DFT results

Q: What does HSE give for a vacancy of As next to a vacancy of Ga in zinc-blende GaAs (F-43m) (charge +1, spin 1/2, about Cs symmetry) (remark: sensitive to the k-mesh)?
A: The net spin on all the As atoms is 0.87 electrons and the net spin on all the Ga atoms is 0.13 electrons.